{"formula": "NiAlCl6", "sg": "#12", "case": "(100) biaxial strain, ε = +3%", "xc": "r2SCAN+rVV10", "lattice parameter along the a axis [Å]": 11.56, "lattice constant b [Å]": 10.59, "c-axis lattice parameter [Å]": 5.953, "crystallographic density Dx [g cm⁻³]": 2.790, "⟨dNN⟩ [Å]": 2.274, "shortest Ni–neighbor distance in the first coordination shell [Å]": 2.226}
{"formula": "K2HgSiSSe3", "sg": "#8", "xc": "r2SCAN", "median optical excitation energy [eV]": 5.500}